Computed values

Within r2SCAN+D3(BJ), Pt₃Se₂Te₄ (Cm) is found to have a density of states within about 0.2 eV of the Fermi energy of 0.297 states/eV per atom.

Within GGA-PBEsol, B2 MgAg (pressure: 8 GPa) is found to have a density of states within about 0.2 eV of the Fermi energy of 0.258 states/eV per atom, a ⟨vF⟩ of 13.49 10⁵ m/s and a melting point of 1514 K. Experiment gives MgAg (body-centred cubic, Pm-3m) at ambient pressure a melting point of 1113 K.

Within rev-vdW-DF2, epsilon-HfH₂ (I4/mmm) is found to have a density of states within about 0.2 eV of the Fermi energy of 0.174 states/eV per atom and a ⟨vF⟩ of 4.974 10⁵ m/s.

Ba₂TiMoS₆ (P-3m1) was studied in GGA-PBEsol, where its density of states within about 0.2 eV of the Fermi energy equals 0.443 states/eV per atom.